DFT results

optB88-vdW run on Ga2Co2Sr(100) surface (P4/nmm), 6.2 Å thick (remark: doubtful: it includes the strain energy of another functional's geometry) finished: specific surface energy = 1.33 J m-2
BLYP run on Au2Sc2Mg(100) surface (P4/mbm), 15.3 Å thick (remark: doubtful: it includes the strain energy of another functional's geometry) finished: specific surface energy = 1.28 J m-2
r2SCAN+SOC run on AlRu4Ta3(110) surface (P4/mmm), 10.8 Å thick (remark: doubtful: it includes the strain energy of another functional's geometry) finished: specific surface energy = 2.45 J m-2
HSE run on IrNb8(010) surface (Fmmm), 9.7 Å thick (remark: doubtful: it includes the strain energy of another functional's geometry) finished: specific surface energy = 2.86 J m-2
HISS run on YSrO(110) surface (C2/m), 7.8 Å thick (remark: doubtful: it includes the strain energy of another functional's geometry) finished: specific surface energy = 0.61 J m-2
HSEsol run on Ni3Pt2Fe3Mn2(110) surface (P4mm), 7.3 Å thick (remark: not the ground state; doubtful: it includes the strain energy of another functional's geometry) finished: specific surface energy = 2.04 J m-2
SOGGA run on PbClBr(110) surface (Pnma), 3.9 Å thick (remark: doubtful: it includes the strain energy of another functional's geometry) finished: specific surface energy = 0.17 J m-2
r²SCAN run on Ni2Ta2GeSi(010) surface (Pmc21), 7.1 Å thick finished: specific surface energy = 2.51 J m-2